{"formula": "trigonal Zr4AsTe5", "sg": "P3m1", "xc": "r2SCAN+rVV10", "formation energy [eV per atom]": -1.09}
{"formula": "cubic BaTaO3", "sg": "Pm-3m", "xc": "r2SCANh", "formation energy [eV per atom]": -3.13}
{"formula": "triclinic MoSb2O6", "sg": "P-1", "xc": "r2SCAN+rVV10", "formation energy [eV per atom]": -1.77}
{"formula": "YAlGeO5", "sg": "Pbam", "xc": "DFT (r2SCAN)", "formation energy [eV per atom]": -3.00}
{"formula": "orthorhombic InOBr", "sg": "Pmmn", "xc": "r2SCAN+rVV10", "formation energy [eV per atom]": -1.51}
{"formula": "Sc3AsTe2", "sg": "C2/m", "xc": "DFT (r2SCAN)", "formation energy [eV per atom]": -1.44}
{"formula": "Ca2GeSiN4", "sg": "I-42m", "xc": "DFT (r2SCAN)", "formation energy [eV per atom]": -0.77}
{"formula": "hexagonal AuSi", "sg": "P6_3/mmc", "xc": "DFT (r2SCAN)", "formation energy [eV per atom]": 0.21}
{"formula": "hexagonal ZrN", "sg": "P6_3/mmc", "observed": "ZrN (B1, Fm-3m): formation enthalpy = -368.4 kJ/mol", "xc": "DFT (r2SCAN)", "formation energy [eV per atom]": -1.95}
{"formula": "hexagonal Zr5GeSb3", "sg": "P6_3/mcm", "xc": "DFT (r2SCAN)", "formation energy [eV per atom]": -0.89}
{"formula": "cubic ZnMnFe4O8", "sg": "F-43m", "xc": "DFT (r2SCAN)", "formation energy [eV per atom]": -1.71}
{"formula": "tetragonal In3SbTe2", "sg": "I4/mmm", "xc": "r2SCAN+rVV10", "formation energy [eV per atom]": -0.31}
{"formula": "Ga2SbAs", "sg": "I-42d", "xc": "r2SCAN+rVV10", "formation energy [eV per atom]": -0.31}
{"formula": "tetragonal SrCuGe3", "sg": "I4mm", "xc": "DFT (r2SCAN)", "formation energy [eV per atom]": -0.34}
{"formula": "CuTlAs", "sg": "P4/nmm", "xc": "DFT (r2SCAN)", "formation energy [eV per atom]": -0.02}
{"formula": "SbCl3F2", "sg": "I-4", "xc": "r2SCAN+D4", "formation energy [eV per atom]": -1.53}